crystal	symmetry	system	method	remark	result
Mg₃Pd₃Ga₂	Cmcm	(001) surface plane, 6.5 Å thick film	HSE03	doubtful: it includes the strain energy of another functional's geometry	surface energy γ 0.95 J m⁻²
Fr₂HCl	R3̄m	(112̄0) surface plane, 14.2 Å thick film	HSEsol	-	calculated minimum direct band gap 3.279 eV
V₂MoRu₃	P4/mmm	(101) surface plane, 11.1 Å thick film	hybrid DFT (HSE06)	-	density of states N(E) averaged over approximately EF ± 0.2 eV 0.325 states/eV per atom; spin polarisation near the Fermi level 1.71 %; largest atomic spin magnetic moment 2.046 μB
Y2BiO2	I4/mmm	Hf substituting for Bi, 1 in 5	DFT (r2SCAN)	-	density of states N(E) averaged over approximately EF ± 0.4 eV 0.143 states/eV per atom
B₄Si₄Ge₄AsP₃	P4̄	-	DFT (r2SCAN)	-	me* 0.30 m₀
ZnB₄O₇ (zinc tetraborate)	Cmcm	Al at the B position (site 1 of 2), 1 out of 16	DFT-PBEsol	doubtful: two programs disagree under PBEsol	substitution energy E_sub -0.83 eV
β-yttrium pyrosilicate	-	Ba at the Y position, 1 out of 6	BLYP	doubtful: it includes the strain energy of another functional's geometry	substitution energy E_sub 4.19 eV
Ba3Cu2Si4	C2/m	neutral Si-on-Cu antisite, 27-atom cell, from the pure elements	DFT (r2SCAN)	-	formation enthalpy -0.60 eV
Mn2SCl2	C2/m	neutral Cl vacancy, 30-atom cell	DFT (r2SCAN)	doubtful	net spin magnetisation per cell 0.279 μB; largest atomic spin magnetic moment 4.442 μB
C11b Cr₂Al	I4/mmm	vanadium at the Al position, 1 out of 9	hybrid DFT (HSE06)	-	substitution energy E_sub 0.01 eV
MnSeF	P3m1	-	LDA+U	-	density of states N(E) averaged over approximately EF ± 0.2 eV 0.399 states/eV per atom; mean carrier speed at the Fermi energy 3.251 10⁵ m/s; spin polarisation near the Fermi level 61.60 %; largest atomic spin magnetic moment 4.300 μB
Zr₄Ag	I4/m	(101) surface plane, 10.7 Å thick film	DFT-PBEsol	-	surface energy γ 1.96 J m⁻²
Y₄Au₃Zn	P4/mmm	(110) surface plane, 12.6 Å thick film	DFT-PBEsol	-	density of states N(E) averaged over approximately EF ± 0.2 eV 0.764 states/eV per atom
Sr₂Rh₄Sn₃Sb	C222	-	DFT (LDA)	-	density of states N(E) averaged over approximately EF ± 0.4 eV 0.584 states/eV per atom
W₂MoVO₈	-	(010) surface slab, approximately 10 Å thick, indexed in the unit cell of the ordered structure	DFT-PBEsol	doubtful	density of states N(E) averaged over approximately EF ± 0.2 eV 0.411 states/eV per atom; spin polarisation near the Fermi level -0.25 %; largest atomic spin magnetic moment 1.020 μB
Sr₂AgBi	Fm3̄m	(110) surface plane, 14.0 Å thick film	DFT (r2SCAN)	-	nearest-neighbor distance averaged over all atoms 3.406 Å; slab thickness d between the centres of the outermost atoms 11.39 Å; shortest interatomic distance 3.344 Å